Simulation summary

Sr2MgGe2O7 [P-421m] by r²SCAN → atomic volume 14.8 Å^3/atom
La-Ni compound LaNi8 [C2/m, No. 12] by r²SCAN → atomic volume 13.1 Å^3/atom
Si2B2O7 [C2] by r²SCAN → atomic volume 13.8 Å^3/atom
anti-Ruddlesden–Popper Ba4As2O by r2SCAN+rVV10 → atomic volume 32.5 Å^3/atom
barium manganese technetium oxide (Ba3MnTc2O9) [R-3m, No. 166] by r2SCAN+U → atomic volume 13.9 Å^3/atom
La2CdSn2 [P4/m] by GGA-PBEsol → atomic volume 28.7 Å^3/atom
cesium titanium oxide (CsTiO2) [Fd-3m, No. 227] by r²SCAN → atomic volume 20.8 Å^3/atom
Ti3Pt3Sn2Ge [P3m1] by r²SCAN → atomic volume 19.0 Å^3/atom
Sr4H2O3 [P-3m1, No. 164], treated as non-magnetic by GGA-PBE → atomic volume 17.6 Å^3/atom
TlCaBr3 (thallium calcium bromide) [Pnma, No. 62] by r²SCAN → atomic volume 33.7 Å^3/atom
Ti-Ta-Ru-Rh compound Ti2TaRu2Rh [P-3m1, No. 164], treated as non-magnetic by GGA-PBE → atomic volume 15.2 Å^3/atom
titanium nickel arsenide (TiNiAs) [Pnma, No. 62] by GGA-PBE → atomic volume 13.9 Å^3/atom